| crystal | case | theory | remark | result |
|---|---|---|---|---|
| thermal (non-plasma) ALD of MoSi2 on the Mo/Si-terminated tetragonal MoSi2(110) surface, MoI4 first, then SiH3Cl | doses: 10 Pa for 2 s then 100 Pa for 10 s, with 5 s purges | a mean-field microkinetic model on rev-vdW-DF2 (worse than guessing on published processes) | this model missed its lab check; growth from the precursor alone may be false; some by-products' volatility is assumed; no growth of MoSi2; that may be false, as this functional puts deposition too far uphill | net growth per cycle (GPC) of Mo at 100 °C 0.00 atoms/nm²; net growth per cycle (GPC) of Si at 100 °C 0.00 atoms/nm²; net growth per cycle (GPC) of Mo at 200 °C 0.00 atoms/nm²; net growth per cycle (GPC) of Si at 200 °C 0.00 atoms/nm²; net growth per cycle (GPC) of Mo at 300 °C 0.00 atoms/nm²; net growth per cycle (GPC) of Si at 300 °C 0.0067 atoms/nm² |
| thermal ALD of Mo on Mo(111) from MoO2Br2, then HCOOH | doses: 10 Pa for 2 s then 100 Pa for 10 s, with 5 s purges | a mean-field microkinetic model on RPBE//rev-vdW-DF2 (worse than guessing on published processes) | this model missed its lab check; a real surface may go on oxidising; no growth of Mo; that may be false, as this functional puts deposition too far uphill | net growth per cycle (GPC) of Mo at 100 °C 0.00 atoms/nm²; net growth per cycle (GPC) of Mo at 200 °C 0.00 atoms/nm²; net growth per cycle (GPC) of Mo at 300 °C -0.0092 atoms/nm² |